{"compound": "uncovered (0001) face of cobalt", "system": "surface Co atom (bonded to H and 9 Co, and to O of the adsorbate; 0.1 Å above the adsorbate-free surface's top heavy atom) beside the adsorbed product of the step OMe* → H2C=O* + H* (earlier: OMe is adsorbed alone), surface concentration Γ = 1.19 nm⁻²", "method": "r2SCAN ΔSCF on r2SCAN+rVV10 geometries", "remark": "the product may have lower forms; about the mean of a spin-split line", "E_B(Co 2p3/2) − E_B(substrate Co 2p3/2) [eV]": -0.01, "Co 2p3/2 BE shift from the substrate line (initial-state part only) [eV]": -0.09, "relaxation contribution to the Co 2p3/2 chemical shift with respect to the substrate peak [eV]": 0.08}